Calculated properties

bare Ru(0001) slab, reaction Ru(EtCp)2 → C14H17Ru* + H* (by C-H scission; Ru(EtCp)2 = bis(ethylcyclopentadienyl)ruthenium) at a full inhibitor layer of aniline (bound by aniline → C6H6N* + ½ H2; 1.9 per nm²), less one molecule per cell,, 1.57 nm² slab cell, gas phase at 10 Pa by transition-state theory on rev-vdW-DF2//r2SCAN+rVV10 (remark: not checked against measurements; with estimated vibrations) -> Arrhenius E<sub>a</sub> of the reaction from the adsorbed state at 250 °C 0.39 eV, decadic logarithm of the rate coefficient in s⁻¹ for reaction out of the adsorbed state at 250 °C 9.3, log10 of the rate constant of the reverse reaction in s⁻¹ at 250 °C 6.8, log10 of the reaction probability per impingement at T = 250 °C 0.0
a free-standing (111) film of 3 cation layers cut from polar orthorhombic (Pca21) ZrO2, polar axis c, 1×2 cell, with 1 × (O²⁻ added on the positive face and O²⁻ taken off on the negative face) per 92 Å² cell by r2SCAN+rVV10 (remark: not checked against measurements) -> polar displacement at the film center normalized to the bulk value (along the bulk polar direction) 93 %, in-plane cation–anion polar displacement magnitude δ<sub>∥</sub> at the film center 0.216 angstrom, u<sub>cation</sub> − u<sub>anion</sub> at the slab center, projected on the normal pointing to the positive face 0.159 angstrom